{"compound": "hexagonal lanthanum sesquioxide", "space_group": "P-3m1", "system": "lanthanum-site hafnium adjacent to a native oxygen interstitial, charge 0, spin 1/2, about Cs symmetry, nucleus: La with 7 O at 2.37 to 2.71 Å, 2.56 Å from the atom with the most spin, mean of 2 alike", "method": "hybrid DFT (HSE06)", "remark": "this charge is never the stable one; the isotropic part lacks core polarization", "principal ¹³⁹La hyperfine coupling of smallest magnitude [MHz]": -8.82, "lanthanum-139 principal hyperfine constant A2 (second largest in magnitude) [MHz]": -11.6, "lanthanum-139 principal hyperfine constant Azz (largest in magnitude) [MHz]": -13.1}